## V5RhPt4 in P4/mmm
PBEsol results
bulk modulus: 268 GPa

## Ta5TiWCo5 in #8
MACE-MPA-0 (machine-learned potential) results
remark: not the ground state; doubtful: it relaxed to a cell whose proportions differ from the given one's by over 8%
bulk modulus: 217 GPa

## AgAu3Sn4Sb4 in #215
HISS results
bulk modulus: 69 GPa

## Y3RuAl3Sn2 in #189
PET-MAD-S 1.6 (machine-learned potential) results
bulk modulus: 76 GPa

## Sr6HfO8 in #225
MACE-MPA-0 (machine-learned potential) results
bulk modulus: 81 GPa

## Au12Cu3Zn in #123
HSE06 results
bulk modulus: 141 GPa

## Ta3Ir3RuAl in #139
PET-OMat-S (machine-learned potential) results
bulk modulus: 246 GPa

## SrZn2Al2 in #139
PBEsol results
bulk modulus: 63 GPa

## Fe3Co8NiPd in Cm
SevenNet-0 (machine-learned potential) results
bulk modulus: 184 GPa

## Si5CGe4 in #8
PBEsol results
bulk modulus: 93 GPa

## Y6C3BrCl5 in #8
PET-MAD-S 1.6+D3(BJ) (machine-learned potential) results
bulk modulus: 35 GPa

## Ru2Co8In5Ga in #139
PET-OMat-S (machine-learned potential) results
bulk modulus: 139 GPa

## Pt3S3Te2Se in #8
rVV10 results
bulk modulus: 50 GPa

## Nb4Ru5Ir in #2
PET-OMAD-S (machine-learned potential) results
bulk modulus: 250 GPa

## AlGeO3 in #162
HSE06 results
bulk modulus: 146 GPa

## Li2SiTeSe2 in #36
PBEsol results
bulk modulus: 29 GPa